{"formula": "MnFePtAl3", "sg": "I4/mmm, No. 139", "xc": "GGA-PBEsol", "density of states N(E) averaged over approximately E_F ± 0.4 eV [states/eV per atom]": 0.712, "degree of spin polarisation around E_F [%]": -54.76, "maximum local spin moment [μB]": 1.461, "energy relative to the composition-weighted average of Fe2PtAl3 and Mn2PtAl3 in their P4/mmm forms [meV per atom]": 10.75}
{"formula": "PtCu3", "sg": "Pm-3m, No. 221", "case": "Cr incorporated on the Pt sublattice (Cr_{Pt}), 1 in every 8 substituted", "xc": "AM05", "remark": "doubtful: the average over energy may be far from the value at the Fermi level itself, and can even change the other way", "density of states N(E) averaged over approximately E_F ± 0.4 eV [states/eV per atom]": 0.458}
{"formula": "Sc4RuIr3", "sg": "I4/mmm, No. 139", "case": "neutral Ru vacancy (V_{Ru}), calculated in a cell of 32 atoms", "xc": "HSE", "density of states N(E) averaged over approximately E_F ± 0.4 eV [states/eV per atom]": 0.239}
{"formula": "MnFe5CoNi", "sg": "Immm, No. 71", "xc": "GGA-PBEsol", "density of states N(E) averaged over approximately E_F ± 0.4 eV [states/eV per atom]": 1.169, "degree of spin polarisation around E_F [%]": -2.39, "maximum local spin moment [μB]": 2.466}
{"formula": "TaRu3IrCo3", "sg": "P-4m2, No. 115", "case": "neutral Ta antisite on the Co site (Ta_{Co}) (next to 2 Co, 2 Ir, 6 Ru and 2 Ta), calculated in a cell of 32 atoms", "xc": "vdW-DF3-opt2", "density of states N(E) averaged over approximately E_F ± 0.4 eV [states/eV per atom]": 1.161}
{"formula": "ScPt2Sn", "sg": "P63/mmc, No. 194", "case": "neutral O interstitial (O_{i}), calculated in a cell of 32 atoms", "xc": "HSE", "density of states N(E) averaged over approximately E_F ± 0.4 eV [states/eV per atom]": 0.300}
{"formula": "CuMnSnSe4", "sg": "Imma, No. 74", "case": "neutral Cu vacancy (V_{Cu}), calculated in a cell of 28 atoms", "xc": "GAM", "density of states N(E) averaged over approximately E_F ± 0.4 eV [states/eV per atom]": 0.320, "degree of spin polarisation around E_F [%]": 36.74, "total spin magnetic moment of the cell [μB]": 13.79, "maximum local spin moment [μB]": 3.759}
{"formula": "LaPd2Al4Si", "sg": "P4/nmm, No. 129", "case": "neutral Pd vacancy (V_{Pd}) (8-fold site), calculated in a cell of 32 atoms", "xc": "HISS", "density of states N(E) averaged over approximately E_F ± 0.4 eV [states/eV per atom]": 0.287}
{"formula": "PdCu2Au2", "sg": "C2/m, No. 12", "xc": "GGA-PBEsol", "density of states N(E) averaged over approximately E_F ± 0.4 eV [states/eV per atom]": 0.338, "energy relative to the composition-weighted average of PdCu4 and PdAu4 in their I4/m forms [meV per atom]": -10.77}
{"formula": "MgSc4RuGa2", "sg": "R-3m, No. 166", "case": "neutral Sc vacancy (V_{Sc}) (14-fold site), calculated in a cell of 32 atoms", "xc": "r²SCAN+rVV10", "density of states N(E) averaged over approximately E_F ± 0.4 eV [states/eV per atom]": 0.457}
{"formula": "HfNiAl", "sg": "P-62m, No. 189", "case": "Fe incorporated on the Ni sublattice (Fe_{Ni}) (6-fold site), 1 in every 9 substituted", "xc": "MGGAC", "density of states N(E) averaged over approximately E_F ± 0.4 eV [states/eV per atom]": 0.473}
{"formula": "Ba2Pd3As3", "sg": "Immm, No. 71", "xc": "EV93", "density of states N(E) averaged over approximately E_F ± 0.4 eV [states/eV per atom]": 0.358}
{"formula": "CoCu3Al6", "sg": "P3m1", "xc": "WC", "density of states N(E) averaged over approximately E_F ± 0.4 eV [states/eV per atom]": 0.203}
{"formula": "PtPdAgGa", "sg": "P4mm", "case": "Zn substituting for Pt, 25% Zn", "xc": "GGA-PBEsol", "density of states N(E) averaged over approximately E_F ± 0.4 eV [states/eV per atom]": 0.322}
{"formula": "Hf3Rh2NiGa3", "sg": "P31m, No. 157", "xc": "r²SCAN+SOC", "density of states N(E) averaged over approximately E_F ± 0.4 eV [states/eV per atom]": 0.460}
{"formula": "Zr2TiMo3N6", "sg": "P312, No. 149", "case": "neutral Ti antisite on the Mo site (Ti_{Mo}) (site 1 of 3), calculated in a cell of 36 atoms", "xc": "GGA-PBEsol", "density of states N(E) averaged over approximately E_F ± 0.4 eV [states/eV per atom]": 0.334}
{"formula": "inverse spinel nickel ferrite", "sg": "Imma, No. 74", "case": "Cu incorporated on the Ni sublattice (Cu_{Ni}), 1 in every 4 substituted", "xc": "GGA-PBEsol", "remark": "doubtful", "density of states N(E) averaged over approximately E_F ± 0.4 eV [states/eV per atom]": 0.609, "degree of spin polarisation around E_F [%]": -63.34, "total spin magnetic moment of the cell [μB]": 17.08, "maximum local spin moment [μB]": 3.240}
{"formula": "BaSrCa2Cu", "sg": "P2/m, No. 10", "case": "K incorporated on the Ba sublattice (K_{Ba}), 1 in every 6 substituted", "xc": "HSEsol", "density of states N(E) averaged over approximately E_F ± 0.4 eV [states/eV per atom]": 0.814}
{"formula": "Ti4WCo3", "sg": "P4/mmm, No. 123", "case": "Hf incorporated on the Ti sublattice (Hf_{Ti}) (next to 4 Co, 6 Ti and 4 W), 1 in every 16 substituted", "xc": "r²SCAN+SOC", "density of states N(E) averaged over approximately E_F ± 0.4 eV [states/eV per atom]": 0.968}
{"formula": "HfTi5Nb2N8", "sg": "I4/mmm, No. 139", "case": "neutral Nb vacancy (V_{Nb}), calculated in a cell of 32 atoms", "xc": "r²SCAN+SOC", "density of states N(E) averaged over approximately E_F ± 0.4 eV [states/eV per atom]": 0.402}
{"formula": "Ba4In4As3P", "sg": "Pm, No. 6", "xc": "r²SCAN", "density of states N(E) averaged over approximately E_F ± 0.4 eV [states/eV per atom]": 0.178, "energy relative to the composition-weighted average of BaInP and BaInAs in their Pnma forms [meV per atom]": 1.205}
{"formula": "spinel MgV2O4", "sg": "Fd-3m", "case": "Ca substituting for V, 25% Ca", "xc": "vdW-DF", "remark": "not the ground state", "density of states N(E) averaged over approximately E_F ± 0.4 eV [states/eV per atom]": 0.499, "degree of spin polarisation around E_F [%]": 98.54, "total spin magnetic moment of the cell [μB]": 5, "maximum local spin moment [μB]": 1.541}
{"formula": "Nb2AlC MAX phase", "sg": "P63/mmc", "case": "Mo substituting for Al, 1 in 8", "xc": "r²SCAN", "density of states N(E) averaged over approximately E_F ± 0.4 eV [states/eV per atom]": 0.414}
{"formula": "BaO2F", "sg": "R3m, No. 160", "xc": "HISS", "density of states N(E) averaged over approximately E_F ± 0.4 eV [states/eV per atom]": 0.742}
{"formula": "Nb2CSb", "sg": "R-3m, No. 166", "case": "Sn incorporated on the Sb sublattice (Sn_{Sb}), 1 in every 13 substituted", "xc": "TM", "density of states N(E) averaged over approximately E_F ± 0.4 eV [states/eV per atom]": 0.656}
{"formula": "Sr2Au3Ga4Bi", "sg": "P-4m2, No. 115", "case": "neutral Ga vacancy (V_{Ga}) (site 1 of 3), calculated in a cell of 30 atoms", "xc": "HSE12s", "density of states N(E) averaged over approximately E_F ± 0.4 eV [states/eV per atom]": 0.385}
{"formula": "TiZr2TaSe8", "sg": "C2/m, No. 12", "xc": "DFT-LDA", "density of states N(E) averaged over approximately E_F ± 0.4 eV [states/eV per atom]": 0.392}
{"formula": "Pt2NiCuAl6", "sg": "P3m1, No. 156", "case": "neutral Al vacancy (V_{Al}) (next to 3 Ni and 3 Pt), calculated in a cell of 30 atoms", "xc": "r²SCAN+SOC", "density of states N(E) averaged over approximately E_F ± 0.4 eV [states/eV per atom]": 0.246}
{"formula": "MgIrPtZn", "sg": "F-43m, No. 216", "case": "Pd incorporated on the Pt sublattice (Pd_{Pt}), 1 in every 8 substituted", "xc": "r²SCAN", "density of states N(E) averaged over approximately E_F ± 0.4 eV [states/eV per atom]": 0.279}
{"formula": "WAl5", "sg": "P6322, No. 182", "case": "Zn incorporated on the W sublattice (Zn_{W}), 1 in every 8 substituted", "xc": "r²SCAN", "density of states N(E) averaged over approximately E_F ± 0.4 eV [states/eV per atom]": 0.247}
{"formula": "1T-silicon ditelluride", "case": "I incorporated on the Te sublattice (I_{Te}), 1 in every 36 substituted", "xc": "HSE06+D3(BJ)", "remark": "doubtful", "density of states N(E) averaged over approximately E_F ± 0.4 eV [states/eV per atom]": 0.271}
{"formula": "Mo3Al2C", "sg": "P4132", "case": "Si substituting for Al, 1 in 8", "xc": "HSE", "density of states N(E) averaged over approximately E_F ± 0.4 eV [states/eV per atom]": 0.443}